Fe₅Si (iron silicide) (P-3m1, No. 164), (10-13) surface plane by DFT (r2SCAN) → E_surf 2.5 J m-2
Ca₅Nb₅O₁₇ (calcium niobium oxide) (Pnnm, No. 58) by DFT (r2SCAN) → rigidity modulus 65 GPa, Young's modulus 166 GPa
Dy-Pt-In compound DyPt₂In (P6₃/mmc, No. 194), (10-13) surface plane by DFT (PBEsol) → E_surf 1.4 J m-2
Ti-Ni-Zn compound Ti₃NiZn₂ (P-3m1, No. 164), (01-14) surface plane by r2SCAN+rVV10 → E_surf 2.2 J m-2
Hf-Mo-Pd compound Hf₂MoPd (P4/mmm, No. 123), (1 1 0) surface plane, slab: large by DFT (r2SCAN) → DFT-r2SCAN adsorption energy of atomic sulfur -3.52 eV
ordered Zr₀.₇₅Ti₀.₂₅N (R-3m, No. 166), Beᵢ by DFT (r2SCAN) → binding energy (BE) of one additional Be atom -2.94 eV, ΔV_rel(Be_i) 8.7 Å^3, Δμ_tot of the cell upon incorporation of a single Be atom 0.00 μB
Sr7MnRh8Te8O48 (C2) by DFT (r2SCAN) → rigidity modulus 45 GPa, Young's modulus 118 GPa
HfSe₅ (hafnium selenide) (Cmcm, No. 63) by r2SCAN+D4 → crystallographic density Dx 6.02 g/cc, energy above the convex hull of competing phases 27 meV/atom, DOS at the Fermi level 0.00 per eV per atom
Mg8Cd16Zn7MoSe32 (C2) by r2SCAN+rVV10 (remark: the magnetic order is undecided) → largest local moment 2.54 μB, magnetic polarization J 0.03 T, energy by which FM order is favored over the best competing order 0.0 meV per magnetic atom
O5 Sb5 Sc9 (P4/n, No. 85) by r2SCAN+rVV10 → magnetic moment 0.0 μ_B/atom
rock-salt LiBr (Fm-3m, No. 225), V_{Li}⁰, Li-rich by DFT (r2SCAN) → energy of formation 4.5 eV
AgSbSe (Pnma), (100) surface by DFT (r2SCAN) (remark: on (100), next to Ag and Se) → r2SCAN H₂(g) dissociative chemisorption barrier 1.577 eV
HfTa5C5 (Cm) by DFT (r2SCAN) → crystallographic density Dx 14.14 g/cc, energy above the convex hull of competing phases -3 meV/atom, cohesive energy per atom 8.45 eV per atom, DOS at the Fermi level 0.29 per eV per atom
La-Sc-Cu compound LaScCu₄ (P6/mmm, No. 191) by r2SCAN+rVV10 → rigidity modulus 23 GPa, Young's modulus 63 GPa
NaBe7Sn8As16 (I-4) by DFT (r2SCAN) → crystallographic density Dx 5.04 g/cc, energy above the convex hull of competing phases 62 meV/atom, cohesive energy per atom 3.32 eV per atom, DOS at the Fermi level 0.15 per eV per atom
Sc4AsTe3 (P63/mmc) by r2SCAN+rVV10 → rigidity modulus 46 GPa, Young's modulus 114 GPa
chalcopyrite MgGeP₂ by a search for surface states (r2SCAN) (remark: may differ on a face or cut of like energy) → calculated energy depth to which empty surface states extend into the bandgap 0.55 eV, calculated intrusion of filled surface bands into the bulk gap 0.00 eV, calculated combined extension of occupied and unoccupied surface states into the gap 0.55 eV
MgFe₆Ge₆ (magnesium iron germanide) (P6/mmm, No. 191), (0001) surface plane by DFT (r2SCAN) → E_surf 1.3 J m-2
La3Ni2Si3 (Cmcm) by DFT (r2SCAN) → volume 21 Å3/atom
BaNpO4 (Pbcm) by DFT (r2SCAN) → E_form -3.3 eV per atom
MgGa₂SnN₄ (magnesium gallium tin nitride) (Pmn2₁, No. 31), (0 1 0) surface plane by DFT (r2SCAN) → E_surf 1.7 J m-2
H1 Rb3 Se2 (P2₁/c, No. 14) by hybrid DFT (HSE06) → calculated direct gap Eg^dir 2.34 eV, bandgap calculated with spin–orbit coupling (SOC) 2.30 eV
Dy-Au-Bi compound Dy₂AuBi₄ (P-4m2, No. 115) by r2SCAN+rVV10 → E_form -0.6 eV per atom
YAlSe₃ (yttrium aluminum selenide) (Cmc2₁, No. 36) by G₀W₀@r2SCAN (with r2SCAN's spin-orbit coupling added) → calculated lowest direct energy gap at the G0W0 level including spin–orbit interaction 3.31 eV, calculated Eg,dir − Eg (G0W0+SOC) 0.07 eV
Tl₂PbBe₂F₈ (thallium lead beryllium fluoride) (R-3m, No. 166) by r2SCAN+rVV10 → electron band mass 1.13 m_0
BiGa₁₅N₁₆ (bismuth gallium nitride) (Im-3m, No. 229), (1 1 0) surface plane by DFT (r2SCAN) (remark: perhaps lowered by a distortion) → E_surf 1.4 J m-2
Mn4Fe3Al (P4/mmm) by DFT (r2SCAN) → magnetic moment 0.3 μ_B/atom
Sr-Pd compound SrPd₅ (P6/mmm, No. 191), (21-31) surface plane by DFT (r2SCAN) → E_surf 1.4 J m-2
Ba₂ScO₄ (barium scandium oxide) (I4/mmm, No. 139) by DFT (r2SCAN) → crystallographic density Dx 5.48 g/cc, energy above the convex hull of competing phases 57 meV/atom, cohesive energy per atom 5.78 eV per atom, DOS at the Fermi level 0.62 per eV per atom
AgHgF₄ (silver mercury fluoride) (I4/mcm, No. 140), (1 0 0) surface plane by DFT (r2SCAN) → valence band maximum below the vacuum level 7.7 eV
chalcopyrite CuBSe₂ (I-42d, No. 122) by DFT (r2SCAN) → calculated direct gap Eg^dir 1.71 eV
Cu2ZnGeTe2S2 (Pmn21), (010) surface by DFT (r2SCAN) → valence band maximum below the vacuum level 4.9 eV